{"compound": "zinc-blende ZnS(110) with 1 H2S per top Zn (⅓ dissociated into SH and H)", "system": "C atom (in C2H5Zn; bonded to 3 H and C) of the adsorbed product of the step S-H* + ZnEt2 → S-ZnEt* + C2H6, coverage 0.82 per nm²", "method": "r²SCAN+rVV10", "remark": "the surface is metastable, as it has a lower form; the product may have lower forms", "length of the shortest carbon–hydrogen bond [Å]": 1.09, "longest C–H bond length [Å]": 1.10, "r(C-C) [Å]": 1.53, "height z (z = 0 at the top heavy atom of the adsorbate-free surface) [Å]": 3.0}
{"compound": "bare C54-TiSi2(001)", "system": "C atom (bonded to 3 H and C; 2.7 Å above the adsorbate-free surface's top heavy atom) of intact adsorbed W(NtBu)2(NMe2)2, coverage 0.64 per nm²", "method": "r²SCAN+rVV10", "remark": "the thin slab distorts; the surface is metastable, as it has a lower form; partly dissociated, with a bond stretched by over 18%; a bond of the surface opens", "length of the shortest carbon–hydrogen bond [Å]": 1.09, "longest C–H bond length [Å]": 1.11, "r(C-C) [Å]": 1.54}